Calculated properties

## D0a NbPt3
DFT-r2SCAN results
principal EFG component V_zz at the Nb site: 4.10 ×10²¹ V/m²
niobium electric field gradient (EFG) asymmetry parameter: 0.18
Nb NQCC (absolute value): 31.7 MHz
highest Nb NQR frequency: 5.27 MHz

## LaY2ScIn4 (R-3m)
DFT-r2SCAN results
principal EFG component V_zz at the Sc site: 0.29 ×10²¹ V/m²
scandium electric field gradient (EFG) asymmetry parameter: 0.00
Sc NQCC (absolute value): 1.56 MHz
highest Sc NQR frequency: 0.334 MHz